DFT results

TaNbN2 (Pmm2), 2 + 2 superlattice / r2SCAN meta-GGA / average distance between Nb and its 3 nearest neighbours: 2.129 angstrom